Calculated properties

Calculations on a neutral In-on-P antisite (site 1 of 2) in In2Ga2P3As in Amm2 (32-atom cell) with DFT-PBEsol yield a calculated gap between the highest occupied and lowest unoccupied levels of 0.000 eV.

Calculations on a neutral vacancy on the indium sublattice (VIn) (site 4 of 6) in In$_6$AlP$_2$As$_5$ in Cm, #8 (42-atom cell) with BEEF-vdW yield a calculated gap between the highest occupied and lowest unoccupied levels of 0.000 eV.

Calculations on substitutional tellurium on the arsenic site (TeAs) (3-fold site) in diarsenic triselenide in C2/m, #12 (25% Te) with DFT (r2SCAN) yield a calculated gap between the highest occupied and lowest unoccupied levels of 0.000 eV.

Calculations on Cl substituting for O (site 1 of 7) in α-Na2Cr2O7 in P-1 (1 in 28) with DFT (r2SCAN) yield a calculated gap between the highest occupied and lowest unoccupied levels of 1.251 eV.